BeZnSe₂ (No. 115), under uniaxial strain of -2% in the [001] direction | PBEsol on HSE06 bands with spin–orbit coupling | electron mobility at 300 K (mean over directions): 221.2 cm²/(V s) | electron mobility at 300 K (along the stress): 155.5 cm²/(V s) | electron mobility at 300 K (across the stress, on average): 254.0 cm²/(V s) | hole mobility at 300 K (mean over directions): 111.7 cm²/(V s) | hole mobility at 300 K (along the stress): 93.16 cm²/(V s) | hole mobility at 300 K (across the stress, on average): 120.9 cm²/(V s)
MgZnSeTe (No. 160), biaxial ε∥ = +0.8%, (0001) plane | PBEsol on HSE06 bands with spin–orbit coupling | electron mobility at 300 K (mean over directions): 564.2 cm²/(V s) | electron mobility at 300 K (in the strained plane, on average): 574.9 cm²/(V s) | electron mobility at 300 K (normal to the strained plane): 542.8 cm²/(V s) | hole mobility at 300 K (mean over directions): 103.1 cm²/(V s) | hole mobility at 300 K (in the strained plane, on average): 148.2 cm²/(V s) | hole mobility at 300 K (normal to the strained plane): 12.84 cm²/(V s)
SrCa₂S₃ (No. 164) | PBEsol on HSE06 bands with spin–orbit coupling | electron mobility at 300 K (mean over directions): 65.21 cm²/(V s) | electron mobility at 300 K (in the basal plane): 65.25 cm²/(V s) | electron mobility at 300 K (along c): 65.11 cm²/(V s)
InAl2N3 (P3m1), -1.5% uniaxial strain along [0001] | PBEsol on HSE06 bands with spin–orbit coupling | electron mobility at 300 K (mean over directions): 831.5 cm²/(V s) | electron mobility at 300 K (along the stress): 922.2 cm²/(V s) | electron mobility at 300 K (across the stress, on average): 786.2 cm²/(V s) | hole mobility at 300 K (mean over directions): 29.05 cm²/(V s) | hole mobility at 300 K (along the stress): 0.946 cm²/(V s) | hole mobility at 300 K (across the stress, on average): 43.10 cm²/(V s)